When the initial uptake of tricarbonyl(1,3-cyclohexadiene)ruthenium with no inhibitor on clean Cu(111) vs. SiOCH modelled as methylated a-SiO2 with 2.8 Si-CH3/nm² and 1.4 OH/nm² (precursor partial pressure 10 Pa) is calculated with transition-state theory on rev-vdW-DF2//r²SCAN+rVV10 (no better than guessing on published processes) (remark: this method missed its lab check on sticking probabilities; first steps on ideal surfaces, not a film's selectivity; one patch of a glass that a learned potential made; the limits are for a further step that takes 1 s or no time; the slab may have a lower form; this approach missed its lab check on selectivity), the lower limit of log_10[R_uptake(Cu(111))/R_uptake(SiOCH)] at 150 °C is 11.4, the lower limit of log_10[R_uptake(Cu(111))/R_uptake(SiOCH)] at 250 °C is 7.3 and the lower limit of log_10[R_uptake(Cu(111))/R_uptake(SiOCH)] at 350 °C is 4.5.

We ran optB88-vdW//r²SCAN+rVV10 on the reaction Ge2H6 → GeH3* + GeH3* on amorphous HfO2 with 6.7 OH per 100 Å² of surface (simulation cell cross-section 1.19 nm²) (remark: not checked against measurements; one patch of a glass that a learned potential made) and found that its adsorbed-product state energy with respect to the isolated reactants (with annealing of the surface) is -0.05 eV.